Simulation summary

According to PET-OMAD-S (machine-learned potential), the potassium magnesium fluoride K3Mg2F7 (space group I4/mmm) ((001) in-plane biaxial strain of -2%) has an energy difference ΔE with respect to the unstrained lattice of 4.632 meV per atom and an average in-plane stress (σ_xx + σ_yy)/2 (tensile > 0) of -2.791 GPa.
According to MACE-MPA-0 (machine-learned potential), intermetallic Ti7CoCu8 (space group Pmm2) (under uniaxial strain of +3% in the [001] direction, other dimensions fixed) has an energy difference ΔE with respect to the unstrained lattice of 6.483 meV per atom and a σ (uniaxial, tension positive) of 4.688 GPa.